Simulation summary

Li₂AgBiF₆ (R3, No. 146) | DFT (PBEsol) | stiffness matrix element C33: 50.57 GPa | stiffness matrix element C44: 16.17 GPa | isotropic Poisson ratio (VRH): 0.304 | polycrystalline longitudinal elastic wave velocity v_l: 3.209 km/s | polycrystalline transverse sound velocity: 1.701 km/s | elastic Debye temperature θ_D: 247.2 K
CaCu₂Ag₂ (I4/mmm, No. 139) | DFT (PBEsol) | stiffness matrix element C33: 121.7 GPa | stiffness matrix element C44: 28.71 GPa | polarization-averaged intraband plasma energy: 5.598 eV | ω_p (basal plane): 5.435 eV | Drude plasma energy ħω_p along the c axis: 5.912 eV | orientationally averaged ρλ figure of merit: 12.61 10⁻¹⁶ Ω m²